Simulation summary

r2SCAN+rVV10 predicts that a surface O atom (bonded to H and Si, and to Ta of the adsorbate; level with the adsorbate-free surface's top heavy atom) beside the adsorbed product of the step O-TaCl4* + SiH4 → O-TaHCl3* + SiH3Cl (earlier: TaCl5 binds at O-H and loses Cl as HCl) on α-cristobalite SiO2(101) surface with 4.9 single silanol groups per nm² (coverage 0.61 per nm²) (remark: the product may have lower forms) has an O–H bond length of 0.97 angstrom, an O–Si bond length of 1.66 angstrom and a surface–adsorbate O–Ta bond length of 2.39 angstrom.